AlN(0001) surface with three F atoms per four surface Al atoms, surface Al atom (bonded to 3 N and F; 1.8 Å below the adsorbate-free surface's top heavy atom; Al-N 1.86 to 1.93 Å, Al-F 1.90 Å) beside intact adsorbed AlCl3, surface coverage 1.00 nm⁻² by r2SCAN ΔSCF on r2SCAN+rVV10 geometries (remark: its lab check passed, but had no case like this; the slab has an unscreened polarization field; partly dissociated, with a bond stretched by over 18%; at best metastable, as a reacted form is lower; a bond of the surface opens) => Al 2p3/2 XPS shift due to final-state effects, measured from the substrate's own peak 0.29 eV